Simulation summary

MS2 predicts that TeSe5 in C2 (C2 chemical order, 17% hetero-pairs) (remark: doubtful: it includes the strain energy of another functional's geometry) has a total energy with respect to the C2 configuration with 33% unlike-atom pairs of 2.530 meV/atom.